{"formula": "bare α-Al2O3(0001)", "case": "surface Al atom (bonded to 6 O; 0.7 Å below the adsorbate-free surface's top heavy atom) beside the adsorbed product of the step SiMe3(NMe2) → SiMe3* + NMe2*, coverage 0.73 per nm²", "xc": "r²SCAN ΔSCF on r²SCAN+rVV10 geometries", "remark": "its lab check passed, but had no case like this; its calibration, in a metal, may not carry over; the product may have lower forms", "core-level Al 2p3/2 binding energy (from the vacuum level of the adsorbate-free surface, calibrated to one measured line) [eV]": 78.56}
{"formula": "bare (100)-oriented silicon surface with asymmetric dimers in a primitive (2×2) pattern", "case": "Al atom (bonded to C and 2 Cl, and to Si of the surface) of intact adsorbed AlMeCl2, surface coverage 0.85 nm⁻²", "xc": "PBEsol ΔSCF on r²SCAN+rVV10 geometries", "remark": "its lab check passed, but had no case like this; its calibration, in a metal, may not carry over; at best metastable, as a reacted form is lower", "core-level Al 2p3/2 binding energy (from the vacuum level of the adsorbate-free surface, calibrated to one measured line) [eV]": 79.20}
{"formula": "bare NiAl (110) substrate", "case": "surface Al atom (bonded to 6 Ni and 2 Al, and to O of the adsorbate; 0.2 Å above the adsorbate-free surface's top heavy atom) beside reacted MoOCl4 (split into Cl3MoO (on Al and Ni) and Cl (on Al and Ni)), surface coverage 1.08 nm⁻²", "xc": "RPBE ΔSCF on r²SCAN+rVV10 geometries", "remark": "its lab check passed, but had no case like this; its calibration, in a metal, may not carry over; other products may be lower", "core-level Al 2p3/2 binding energy (from the Fermi level, calibrated to one measured line) [eV]": 72.97}
{"formula": "bare RuAl (110) substrate", "case": "surface Al atom (bonded to 6 Ru and 3 Al, and to 2 Si of the adsorbate; level with the adsorbate-free surface's top heavy atom) beside reacted trisilylamine (split into H4NSi3 (on Al and Ru) and 5 × H (on Ru)), surface coverage 1.00 nm⁻²", "xc": "PBEsol ΔSCF on r²SCAN+rVV10 geometries", "remark": "its lab check passed, but had no case like this; its calibration, in a metal, may not carry over; other products may be lower", "core-level Al 2p3/2 binding energy (from the Fermi level, calibrated to one measured line) [eV]": 72.21}